DFT results

tetragonal Pd3PtCu4 in P4/mmm, P4/mmm configuration, 33% heteroatomic pairs by r2SCAN → density of states N(E) averaged over approximately E_F ± 0.4 eV 1.067 states/eV per atom, energy per atom referenced to the Im-3m atomic arrangement 5.461 meV per atom
ZrNb2AlC2 in P63/mmc by HSE06 → calculated bandgap 0.0 eV
rhombohedral Pb3In4O9 in R32 by LAK → electron effective mass m* 0.60 mₑ
trigonal Fe3Co2Mn in P-3m1 by MACE-MPA-0 (machine-learned potential) → lowest Γ-point phonon frequency excluding acoustic modes (imaginary reported as negative) 142.1 cm⁻¹